Within HSE06, a N<sub>O</sub>-La<sub>Zr</sub> pair in ZrSiO<sub>4</sub> (zirconium orthosilicate) in I4<sub>1</sub>/amd, tetragonal (charge 0, spin 1, about Cs symmetry, nucleus: O with 1 Si at 1.58 Å, 1 Zr at 2.15 Å and 1 La at 2.47 Å, 2.67 Å from the atom with the most spin) (remark: the ground state is unsure) is found to have an isotropic ¹⁷O hyperfine coupling a of -0.76 MHz, an axial ¹⁷O hyperfine coupling b (A∥ = a + 2b) of -1.79 MHz, a quadrupole coupling eQVzz/h of ¹⁷O of -3.40 MHz, a field-gradient asymmetry η of 0.14, a net spin on the atom (in its Voronoi cell) of 0.030 electrons and a net p spin on the atom (in its PAW sphere) of 0.027 electrons.
Within DD-PBE0 on HSE06 geometries, a Mg<sub>Ti</sub>-F<sub>O</sub> pair in rutile titania (charge 0, spin 1/2, about C1 symmetry, nucleus: O with 3 Ti at 1.93 to 2.00 Å, 2.71 Å from the atom with the most spin, mean of 2 alike) (remark: this charge is never the stable one) is found to have an isotropic ¹⁷O hyperfine coupling a of -3.33 MHz, an axial ¹⁷O hyperfine coupling b (A∥ = a + 2b) of -4.91 MHz, a quadrupole coupling eQVzz/h of ¹⁷O of 1.34 MHz and a net spin on the atom (in its Voronoi cell) of 0.027 electrons.